{"formula": "Cr-Pd-Ag-Au compound CrPdAgAu", "sg": "Pmmm, orthorhombic", "xc": "optB86b-vdW", "net magnetic moment μ [μB/atom]": 1.04}
{"formula": "In-Bi compound InBi", "sg": "P4/nmm, tetragonal", "case": "As at the In position, 1 in 16", "xc": "r²SCAN", "remark": "doubtful: it relaxed to a cell whose proportions differ from the given one's by over 8%", "average DOS within approximately ±0.4 eV of the Fermi level [states/eV per atom]": 0.303}
{"formula": "La5As4Sb", "sg": "Immm, orthorhombic", "case": "Te at the As position (site 1 of 2), 1 in 12", "xc": "r²SCAN", "lattice parameter a [angstrom]": 4.439, "lattice parameter b [angstrom]": 6.303, "cell length c [angstrom]": 22.28, "average bond length at the dopant site (6 nearest neighbors) [angstrom]": 3.276, "change in cell volume per atom [%]": 0.861}
{"formula": "Al2PAs", "sg": "P1, triclinic", "case": "neutral interstitial H, 32-atom cell", "xc": "AM05", "remark": "doubtful: the moment doesn't fit the electron count, so bands are partly filled on this k-mesh", "total spin moment per cell [μB]": 0.721, "maximum spin magnetic moment on a single atom [μB]": 0.220}